β-Ga2O3 (space group #12), complex of substitutional Hf on the Ga site and substitutional Zn on the Ga site; PBE0; (+/0) charge transition level above the VBM 0.96 eV
cubic Ta-W compound TaW (space group #227), neutral W vacancy, W-rich; r²SCAN; unrelaxed defect formation energy 4.84 eV; net magnetic moment change Δμ 0.0 μ_B
sapphire (Al2O3), complex of substitutional Si on the Al site and an O vacancy; HSE06 (remark: Si_Al–v_O(-3) can rearrange into a lower defect; Si_Al–v_O can rearrange into a lower defect); (2-/3-) charge transition level above the VBM 7.44 eV; (2-/3-) charge transition level below the CBM 0.66 eV
tetragonal ordered InAs0.5P0.5 (space group #122), In vacancy; r²SCAN+rVV10 with HSE06 band edges (remark: further charges may be stable); (+/3-) charge transition level above the VBM 0.75 eV; (+/3-) charge transition level below the CBM 0.15 eV
monoclinic CuC4ONH7Cl (space group #12), (100) face, top layer O (out of CuC2ONH2), then H (out of 3 H), C, CH2, 2 H (out of 3 H), CuC2NH2 (out of CuC2ONH2) and 2 Cl, from the bulk band edges; HSE06; ionization energy 6.1 eV
witherite (BaCO3) (space group Pnma), Ba migration by the interstitial mechanism, charge: 2, path: the easiest; HSE06 on a learned potential's paths; diffusion barrier 0.53 eV
CrB-type HfAl, neutral Hf vacancy, Hf-rich; r²SCAN; formation energy E_f 3.4 eV
KSb4F13 (space group I-4), (110) surface, ending in half a plane of K over F, from the bulk band edges; HSE06; electron affinity χ 1.9 eV